tetragonal LaCu<sub>3</sub>Ga<sub>4</sub> [P4/mmm, #123], neutral gallium vacancy (V<sub>Ga</sub>), 32-atom cell, from the pure elements by GGA-PBEsol => formation energy 1.75 eV
paolovite (Pd<sub>2</sub>Sn), gallium replacing tin (Ga<sub>Sn</sub>), 1 in 8 by HSE => D(E) averaged from about 0.4 eV below to about 0.4 eV above E<sub>F</sub> 0.255 states/eV per atom
monoclinic Ga<sub>2</sub>Al<sub>3</sub>As<sub>5</sub> [C2, #5], neutral aluminum vacancy (V<sub>Al</sub>) (site 1 of 2), 40-atom cell by PBE0 (remark: doubtful: the moment doesn't fit the electron count, so bands are partly filled on this k-mesh) => theoretical maximum gap around the Fermi energy 1.296 eV, theoretical E<sub>LUMO</sub> − E<sub>HOMO</sub> 0.000 eV, M<sub>tot</sub> per cell 1.5 μ_B, max. atomic spin moment m<sub>s</sub> 0.311 μ_B
monoclinic InGa<sub>3</sub>Al<sub>2</sub>As<sub>6</sub> [C2, #5] by HSE => cell parameter a 12.84 Å, b lattice parameter 5.749 Å, lattice parameter c 8.142 Å, density ρ 4.817 g/cm^3, average nearest-neighbor distance ⟨d<sub>NN</sub>⟩ 2.472 Å, lattice angle β of the conventional cell 108.3 °
cubic Mn<sub>8</sub>N(111) slab [Fm-3m, #225], 12.4 Å film by GGA-PBEsol (remark: doubtful) => D(E) averaged from about 0.2 eV below to about 0.2 eV above E<sub>F</sub> 0.877 states/eV per atom, spin polarisation of the electronic states near the Fermi level -27.76 %, max. atomic spin moment m<sub>s</sub> 2.776 μ_B
Sr2Cu3O5 [Cmmm], Lu substituting for Sr, 1 in 8 by BEEF-vdW => D(E) averaged from about 0.4 eV below to about 0.4 eV above E<sub>F</sub> 0.258 states/eV per atom
IrB, (11-20) slab, about 14 Å thick, with Ni for the outermost Ir by GGA-PBEsol => theoretical band gap 0.00 eV
AlPt13Pd2 [P4/mmm], far pair by GGA-PBEsol => D(E) averaged from about 0.4 eV below to about 0.4 eV above E<sub>F</sub> 1.252 states/eV per atom, pairwise interaction energy ΔE<sub>int</sub> (positive = repulsive) 0.074 eV